At the Boltzmann equation in r2SCAN level, SnHfO4 (space group Cmmm) shows a wave-like tunneling fraction of the lattice thermal conductivity at 300 K calculated with r2SCAN of 1.01 %, a max-to-min anisotropy ratio of the phonon thermal conductivity at 300 K from r²SCAN BTE calculations of 1.84, a r2SCAN BTE phonon thermal conductivity κph in the direction of poorest heat conduction at 300 K of 25.41 W/m·K, a r2SCAN average phonon linewidth-to-frequency ratio at 300 K of 1.0 % and a mean κ_lat at T = 300 K obtained by solving the phonon Boltzmann equation with r2SCAN force constants of 33.10 W/m·K.
At the Boltzmann equation in r2SCAN level, FeCa2N2 (space group C2/m) (remark: without scattering by spins) shows a max-to-min anisotropy ratio of the phonon thermal conductivity at 300 K from r²SCAN BTE calculations of 1.61, a r2SCAN BTE phonon thermal conductivity κph in the direction of poorest heat conduction at 300 K of 7.47 W/m·K and a r2SCAN direction-averaged lattice thermal conductivity κL at 300 K of 9.84 W/m·K.
According to r2SCAN+rVV10, Sc2PbTe4 (space group C2/m) has a lattice contribution to the thermal conductivity along a at 300 K (Boltzmann transport, r2SCAN functional) of 1.01 W/m·K, a b-axis κl at T = 300 K obtained by solving the BTE with the r²SCAN functional of 1.68 W/m·K, a κL,c(300 K) from DFT (r2SCAN) + phonon BTE of 1.16 W/m·K, a mean free path above which phonons carry half of the heat at 300 K (Boltzmann transport, r²SCAN) of 22.5 nm, an average lattice thermal conductivity κL at 300 K without isotope scattering (Boltzmann transport equation, r2SCAN) of 1.30 W/m·K and a r2SCAN BTE 4ph share of heat-carrying phonon scattering at T = 300 K of 8.2 %.
At the r2SCANh level, Mg3Li2Si2 (space group P42mc) shows a formation energy of -0.23 eV per atom.